Computed values

We ran LDA on CdZn5O6 [No. 8] and found that its harmonic mean of the directional hole effective masses is 0.263 m_0.
When a neutral aluminum monovacancy (VAl) (site 6 of 8) in IrRh2Al8 [No. 1] (33-atom host supercell, chemical potentials taken from the elemental phases) is calculated with r²SCAN, the defect formation enthalpy ΔHf is 1.4 eV.
When Ba3Al5 [No. 194] is calculated with PBEsol+D3(BJ), the average DOS within approximately ±0.4 eV of the Fermi level is 0.504 states/eV per atom.
We ran vdW-DF-C09 on a platinum-on-palladium substitution (PtPd) (11-fold site) in Pd5AuAs [No. 123] (substituted fraction x = 1/20) and found that its average DOS within approximately ±0.4 eV of the Fermi level is 0.546 states/eV per atom.
We ran HSE on a neutral cadmium monovacancy (VCd) (site 2 of 2) in Mg3Cd3Zn2Se8 [No. 81] (32-atom simulation cell) and found that its calculated max. energy gap near EF is 1.633 eV, its calculated energy gap between occupied and unoccupied states is 0.000 eV, its total spin moment ms of the cell is 2 Bohr magnetons and its max. atomic spin moment ms is 0.313 Bohr magnetons.
When YFBr2 [No. 194] is calculated with MACE-MPA-0+D3(BJ) (machine-learned potential), the mean atomic volume is 25 Å³/atom.
When a platinum-on-iridium substitution (PtIr) in IrRhCoAl3 [No. 99] (substituted fraction x = 1/4) is calculated with vdW-DF-cx (remark: doubtful: it includes the strain energy of another functional's geometry), the substitution energy is 0.2 eV.
When Mg substituting for Sn (next to 10 Nb and 2 Ta) in Ta2Nb10Sn3As [Pmmm] (1 in 6) is calculated with r2SCAN+SOC, the substitution energy is 1.9 eV.
When Fe6Cr2MoMn3 [No. 71] is calculated with GAM (remark: doubtful: it includes the strain energy of another functional's geometry), the mixing energy relative to Fe2CrMn and Fe2MoMn in the Fm-3m structure is 2.687 meV/atom.
We ran HSE on the (100) surface of ZrCuGeAs [P4/nmm] (7.4 Å film) (remark: doubtful: it includes the strain energy of another functional's geometry) and found that its γ_surf is 1.7 J/m^2.
When Ba3SrBi4O10 [Pmc21] is calculated with MACE-MPA-0 (machine-learned potential), the formation energy from the elements is -2.1 eV atom⁻¹.
We ran LDA on the (11-20) surface of Zr4AsN2S [P-6m2] (5.1 Å film) and found that its average DOS within approximately ±0.2 eV of the Fermi level is 0.403 states/eV per atom.
When W2ReMoSn2 [No. 63] is calculated with LDA, the average DOS within approximately ±0.4 eV of the Fermi level is 0.450 states/eV per atom.
When a neutral arsenic antisite on the gallium site (AsGa) (site 5 of 5) in Ga5Al3N6As2 [No. 156] (48-atom simulation cell) is calculated with SCAN+rVV10, the average DOS within approximately ±0.4 eV of the Fermi level is 0.078 states/eV per atom.
When V3Ru2Fe2 [No. 166] is calculated with SevenNet-0 (machine-learned potential), the formation energy from the elements is -0.3 eV atom⁻¹.
When a calcium-on-ruthenium substitution (CaRu) in FeSi-type ruthenium monosilicide (substituted fraction x = 1/16) is calculated with r²SCAN, the unit-cell parameter a is 4.742 Å, the ⟨dNN⟩ (dopant site, 13-fold coordination) is 2.791 Å and the volumetric strain based on volume per atom is 2.311 %.
We ran GGA-PBEsol on Sn substituting for As (9-fold site) in CsRb3Cu2As2 [Pm] (12.5% Sn) (remark: doubtful) and found that its calculated max. energy gap near EF is 0.512 eV.
We ran r2SCAN+D3(BJ) on a 2D slab of WSTe [No. 160] (1-layer slab) and found that its electron band mass is 0.43 m_0.
We ran HSE on a hydrogen-on-oxygen substitution (HO) in GeO (germanous oxide) [No. 29] (substituted fraction x = 1/16) and found that its calculated energy gap between occupied and unoccupied states is 1.032 eV, its total spin moment ms of the cell is 1 Bohr magnetons and its max. atomic spin moment ms is 0.123 Bohr magnetons.
When a slab cut parallel to the (100) plane of Ca3Mg2Zn2 (slab thickness of about 11 Å, indexed in the ordered cell, Mg atoms nearest the surface replaced with In) is calculated with GGA-PBEsol, the calculated energy gap is 0.0 eV.
We ran HSE on the (010) surface of FeSeS [P21/c] (5.5 Å film) and found that its average nearest-neighbor distance is 2.242 Å, its film thickness t from the outermost nuclear positions is 4.309 Å and its minimum interatomic distance is 2.213 Å.
We ran GGA-PBEsol on BaSrTiRuO6 [No. 216] and found that its bulk modulus is 188 GPa.
When CoSeBr [Pmmn] is calculated with TASK, the net magnetization is 0.0 μ_B/atom.
We ran r²SCAN on Cd4LaZn [No. 51] and found that its calculated energy gap is 0.0 eV.
When the YRuSi (1 0 0) surface [No. 129] (6.2 Å thick) is calculated with HISS, the electron work function is 3.8 eV.
We ran GGA-PBEsol on a neutral gallium antisite on the antimony site (GaSb) (site 3 of 5) in Ga5Al3Sb8 [No. 38] (32-atom host supercell, chemical potentials taken from the elemental phases) and found that its defect formation enthalpy ΔHf is 1.6 eV.
When the LaPtAuSi2 (1 0 0) surface [No. 129] (8.6 Å thick) is calculated with SCAN+rVV10 (remark: doubtful: it includes the strain energy of another functional's geometry), the γ_surf is 1.6 J/m^2.
When the Al3AsSb2 (1 0 0) surface [No. 119] (6.4 Å thick) is calculated with GGA-PBEsol, the γ_surf is 0.7 J/m^2.
When Sc4BiTe3 [No. 139] is calculated with PET-OMat-S (machine-learned potential), the c44 is 13.05 GPa, the VRH Poisson's ratio is 0.316, the speed of sound (longitudinal, polycrystalline) is 3.939 km s⁻¹, the isotropic aggregate VS is 2.044 km s⁻¹ and the θD from the mean sound velocity is 229.7 K.
When the Ta4NbW (1 1 0) surface [No. 123] (6.9 Å thick) is calculated with r²SCAN, the electron work function is 4.8 eV.
We ran MEAM (force field) on the V7Pt (1 0 0) surface [No. 139] (8.4 Å thick) and found that its γ_surf is 2.7 J/m^2.
When the (100) surface of Sc5SbTe4 [I4/m] (9.2 Å film) is calculated with GGA-PBEsol, the electron work function is 3.4 eV.